We ran DFT-PBEsol on the (10-10) surface of Sr2CaAg3 [P-3m1] (9.3 Å film) and found that its average DOS within approximately ±0.2 eV of the Fermi level is 0.732 states/eV per atom.
When a slab model of the (001) surface of NiCoFe (thickness: approx. 11 Å, indexing: ordered cell) is calculated with DFT-r2SCAN, the average DOS within approximately ±0.2 eV of the Fermi level is 0.798 states/eV per atom, the spin polarisation in the vicinity of the Fermi level is -60.31 % and the max. atomic spin moment m_s is 3.128 Bohr magnetons.
When the (010) CuPtLa3 surface [C2/m] (8.1 Å slab) is calculated with HSEsol, the average DOS within approximately ±0.2 eV of the Fermi level is 0.718 states/eV per atom.
When the (110) surface of Ru2CoCuAl4 [P4mm] (6.3 Å film) is calculated with DFT-PBEsol, the average DOS within approximately ±0.2 eV of the Fermi level is 0.723 states/eV per atom, the spin polarisation in the vicinity of the Fermi level is -7.27 % and the max. atomic spin moment m_s is 0.214 Bohr magnetons.
We ran DFT-r2SCAN on the (001) Ag2Au6Mn surface [C2/m] (16.4 Å slab) and found that its average DOS within approximately ±0.2 eV of the Fermi level is 0.318 states/eV per atom, its spin polarisation in the vicinity of the Fermi level is -13.11 % and its max. atomic spin moment m_s is 4.432 Bohr magnetons.
When the (11-20) surface of La2Cu2GeSn [P-6m2] (8.8 Å film) is calculated with DFT-r2SCAN (remark: doubtful), the average DOS within approximately ±0.2 eV of the Fermi level is 0.370 states/eV per atom.
When the (101) AgNiPt4 surface [P4/mmm] (10.7 Å slab) is calculated with HISS, the average DOS within approximately ±0.2 eV of the Fermi level is 0.316 states/eV per atom, the spin polarisation in the vicinity of the Fermi level is -8.51 % and the max. atomic spin moment m_s is 1.538 Bohr magnetons.
We ran DFT-PBEsol on the (11-20) GaZnAg2Ca4 surface [R-3m] (12.8 Å slab) and found that its average DOS within approximately ±0.2 eV of the Fermi level is 0.707 states/eV per atom.
We ran DFT-HSE06 on the (10-10) PtY2As2 surface [P6_3mc] (14.7 Å slab) and found that its average DOS within approximately ±0.2 eV of the Fermi level is 0.355 states/eV per atom.
When the (10-11) surface of CaY3 [P63/mmc] (8.5 Å film) is calculated with DFT-r2SCAN, the average DOS within approximately ±0.2 eV of the Fermi level is 2.090 states/eV per atom.
When the (10-10) GaRhZr surface [P-62m] (12.5 Å slab) is calculated with DFT-PBEsol, the average DOS within approximately ±0.2 eV of the Fermi level is 0.662 states/eV per atom.
When Y3Ru2Au [P4/mmm] is calculated with DFT-HSE06, the average DOS within approximately ±0.2 eV of the Fermi level is 0.420 states/eV per atom.
We ran DFT-HSE06 on the (11-20) GaZnAg2Sc4 surface [R-3m] (11.8 Å slab) and found that its average DOS within approximately ±0.2 eV of the Fermi level is 0.578 states/eV per atom.
We ran DFT-PBEsol on the (100) Pd2HfSi2 surface [I4/mmm] (3.9 Å slab) and found that its average DOS within approximately ±0.2 eV of the Fermi level is 0.455 states/eV per atom.
We ran r2SCAN+D4 on ZnAu4 [R-3m] and found that its average DOS within approximately ±0.2 eV of the Fermi level is 0.277 states/eV per atom.
We ran DFT-HSE06 on the (101) surface of MgPd5Ag4 [P4/mmm] (12.3 Å film) and found that its average DOS within approximately ±0.2 eV of the Fermi level is 0.182 states/eV per atom.